| Compound | Symmetry | Theory | zz component of the Ca electric-field-gradient tensor in its principal axis system [×10²¹ V/m²] | Quadrupole asymmetry parameter for calcium | Ca quadrupolar coupling magnitude [MHz] | Highest NQR transition frequency for Ca [MHz] | zz component of the Rh electric-field-gradient tensor in its principal axis system [×10²¹ V/m²] | Quadrupole asymmetry parameter for rhodium |
|---|---|---|---|---|---|---|---|---|
| CaRhPdP2 | I-4m2 | DFT (r2SCAN) | -0.60 | 0.00 | 0.588 | 0.126 | -2.49 | 0.00 |